Simulation summary

When Ba2LuGaSe5 in Cmc21, #36 (elements: metals) is calculated with HSE, the energy of the cheapest swap of two unlike atoms is 1.36 eV.
When Ti5Si in R32 is calculated with r²SCAN, the energy of the cheapest swap of two unlike atoms is 1.01 eV.
When Tl4CdO3 in R-3m (elements: metals) is calculated with r²SCAN, the energy of the cheapest swap of two unlike atoms is 1.72 eV.
When RuSi2 in Cmce, #64 (elements: metals) is calculated with r²SCAN, the energy of the cheapest swap of two unlike atoms is 2.95 eV.
When OsAsP in P212121 is calculated with r²SCAN, the energy of the cheapest swap of two unlike atoms is 6.25 eV.
We ran r²SCAN on Y3Ga2 in P4/mbm, #127 (elements: metals) and found that its energy of the cheapest swap of two unlike atoms is 2.08 eV.
We ran GGA-PBEsol on CaIrSi in P4/nmm (elements: metals) and found that its energy of the cheapest swap of two unlike atoms is 3.51 eV.
When In3SbSe3 in P3m1 (elements: metals) is calculated with r2SCAN+rVV10, the energy of the cheapest swap of two unlike atoms is 2.78 eV.